{"formula": "Mg3B5C", "sg": "Amm2", "xc": "PET-OMAD-S (machine-learned potential)", "V/N [Å³ per atom]": 9.1}